* La3Rh2C2N3 [I4/mmm]: r2SCAN a 3.788 Å, c-axis lattice parameter 20.30 Å